{"formula": "NbW2Al", "sg": "I4/mmm", "xc": "HSE06", "calculated band-gap energy [eV]": 0.00}
{"formula": "Ge2Bi2S5", "sg": "P-3m1", "case": "ordered, space group P-3m1, 29% unlike pairs", "xc": "rev-vdW-DF2", "calculated band-gap energy [eV]": 0.53}
{"formula": "Sr5Pt2Sn", "sg": "I4/mcm", "xc": "OFR2", "near-Fermi-level density of states (DOS, window half-width ≈ 0.4 eV) [states/eV per atom]": 0.566}
{"formula": "CIN", "sg": "P4/nmm", "xc": "HSE06+D3", "ρ_calc [g/cm³]": 2.845, "mean nearest-neighbor separation [Å]": 1.438, "lattice constant a [Å]": 5.505, "c [Å]": 5.891, "average I-site bond length (first coordination sphere) [Å]": 1.998}
{"formula": "H2CdF4", "sg": "C2/m", "case": "2.5 GPa", "xc": "r2SCAN", "me* [mₑ]": 0.50}
{"formula": "ZrSnSe2S2", "sg": "P-4", "case": "ε_biax = +2.4% in the (110) plane", "xc": "PBEsol", "cell volume per atom [Å3/atom]": 29.8}
{"formula": "Al4B3N6P", "sg": "R3m", "xc": "PET-OMat-S (machine-learned potential)", "lowest zone-centre optic mode frequency (negative when imaginary) [cm⁻¹]": 76.37}
{"formula": "RhBiTe", "sg": "P213", "case": "3 GPa", "xc": "PET-OMat-S (machine-learned potential)", "cell volume per atom [Å3/atom]": 23.3}
{"formula": "InGa7Te3Se5", "sg": "P3m1", "case": "ε_biax = -3% in the (0001) plane", "xc": "HSE06+D3", "cell volume per atom [Å3/atom]": 26.5}
{"formula": "Hf2CSe", "sg": "P63/mmc", "xc": "PET-MAD-S 1.6 (machine-learned potential)", "G_VRH [GPa]": 120.6, "E_Hill [GPa]": 287.0, "C11 [GPa]": 294.1, "C12 [GPa]": 69.43, "C13 [GPa]": 84.69, "C33 [GPa]": 324.0}
{"formula": "C3IN", "sg": "P21/m", "xc": "HSE06+D3", "me* [mₑ]": 0.82}
{"formula": "CoCu3Al8", "sg": "C222", "xc": "WC", "remark": "doubtful", "near-Fermi-level density of states (DOS, window half-width ≈ 0.4 eV) [states/eV per atom]": 0.384}
{"formula": "BiTaSe4", "sg": "Pnna", "xc": "SevenNet-l3i5 (machine-learned potential)", "formation enthalpy [eV atom⁻¹]": -0.41}
{"formula": "MgLa2SiO6", "sg": "R-3", "case": "ε_biax = -3.6% in the (0001) plane", "xc": "SCAN", "me* [mₑ]": 0.59}
{"formula": "LaPtGa2", "sg": "Cmmm", "case": "(010) in-plane biaxial strain of -4.5%, no out-of-plane cell relaxation", "xc": "r2SCAN", "near-Fermi-level density of states (DOS, window half-width ≈ 0.2 eV) [states/eV per atom]": 0.477, "energy relative to the unstrained structure [meV/atom]": 70.06, "⟨σ∥⟩ (tension positive) [GPa]": -12.78}
{"formula": "CaYB2S6", "sg": "R-3", "xc": "r2SCAN", "formation enthalpy [eV atom⁻¹]": -1.20}